Computed values

We ran AM05 on Li₃Sn in Fm-3m (at 3 GPa) and found that its density of states within about 0.2 eV of the Fermi level is 0.291 states/eV per atom and its mean Fermi velocity is 8.884 10⁵ m/s.

We ran DFT-r2SCAN on MoPt₆Zn in P4/mmm and found that its density of states within about 0.2 eV of the Fermi level is 0.642 states/eV per atom.

We ran optB86b-vdW on V₅Ga in Cmmm and found that its density of states within about 0.2 eV of the Fermi level is 1.037 states/eV per atom.

When BaAu₃Si in R3m is calculated with PBEsol+D3, the density of states within about 0.2 eV of the Fermi level is 0.306 states/eV per atom.

When TiCu₃ in Fm-3m is calculated with MS-PBEl, the density of states within about 0.2 eV of the Fermi level is 0.699 states/eV per atom and the mean Fermi velocity is 3.559 10⁵ m/s.

We ran DFT-r2SCAN on BaMgGaSn2 in I-4m2 and found that its density of states within about 0.2 eV of the Fermi level is 0.445 states/eV per atom, its Drude plasma energy (mean over directions) is 3.994 eV, its Drude plasma energy (in the basal plane) is 3.211 eV, its Drude plasma energy (along c) is 5.219 eV, its resistivity times mean free path, ρλ (mean over directions) is 20.45 10⁻¹⁶ Ω m² and its resistivity times mean free path, ρλ (in the basal plane) is 30.62 10⁻¹⁶ Ω m².

When Ta₂NbAsP₂ in Amm2 is calculated with rev-vdW-DF2, the density of states within about 0.2 eV of the Fermi level is 0.177 states/eV per atom.

We ran DFT-HSE06 on ordered Mo₀.₅W₀.₅GeSi in Cmmm and found that its density of states within about 0.2 eV of the Fermi level is 0.058 states/eV per atom.